Simulation summary

At the r2SCAN+rVV10 level, BaMg2PdH8 [No. 164] shows a magnetic moment per atom of 0.00 Bohr magnetons per atom.
According to DFT-r2SCAN, Li2PbSiO4 [No. 121] has a clamped-ion permittivity ε∞ computed with the r2SCAN functional of 4.05.
At the DFT-r2SCAN level, KI5O12 [No. 5] shows a ΔHf of -0.42 eV atom⁻¹.
According to r2SCAN+rVV10, Li2Ca3Hf8N12 [No. 166] has a magnetic moment per atom of 0.00 Bohr magnetons per atom.
At the DFT-PBE level, Rb2Sn2Te3 [I213] shows an electron effective mass in the lightest direction of 0.89 m₀, a m*e along the heaviest axis of 0.89 m₀, a m*_DOS,e of 3.07 m₀, an energy separation to the next conduction band at the CBM of 0.31 eV, a minimum interband spacing to the next-higher band over near-edge electron states of 0.00 eV and a hole effective mass in the lightest direction of 0.92 m₀.
At the DFT-r2SCAN level, Li3MgPd2Ge2 [No. 166] shows a ρ of 5.67 g cm⁻³, a decomposition energy (negative if stable) of 39 meV/atom, an E_coh of 3.31 eV atom⁻¹ and a total density of states (TDOS) at EF of 0.37 per eV per atom.
According to DFT-r2SCAN, L-SbOF [No. 62] has a theoretical Eg of 3.62 eV.
At the DFT-r2SCAN level, Ti2TaN3 [Immm] shows an atomic volume of 9.9 Å³ per atom.
According to DFT-r2SCAN, PbSb2O6-type CaSb2O6 [P-31m] has a theoretical Eg of 3.66 eV. In experiments on it, the band gap is 3.6 eV (layered structure).
At the DFT-HSE06 level, Ba2B3S6Br [P-1] (remark: without LO-TO splitting) shows a highest-frequency Γ mode without LO–TO splitting of 966 1/cm.
According to DFT-HSE06, FeSbO4 [Cmmm] has a theoretical Eg of 3.12 eV.
At the DFT-HSE06 level, Ti2PoO6 [No. 162] shows a theoretical minimum vertical gap between the valence and conduction bands of 2.79 eV, a ρ of 6.27 g cm⁻³ and a decomposition energy (negative if stable) of 18 meV/atom.
At the DFT-r2SCAN level, A15 V3Rh shows a magnetic moment per atom of 0.00 Bohr magnetons per atom.
At the DFT-PBE level, RhTa2Se5 [No. 63] shows a magnetic moment per atom of 0.00 Bohr magnetons per atom.
At the vdW-DF3-opt2 level, TiTeS [No. 164] shows a ρ of 5.20 g cm⁻³, a decomposition energy (negative if stable) of 80 meV/atom and a total density of states (TDOS) at EF of 0.50 per eV per atom.
At the r2SCAN+rVV10 level, Ag2PtBr6 [No. 12] shows an atomic volume of 26.4 Å³ per atom.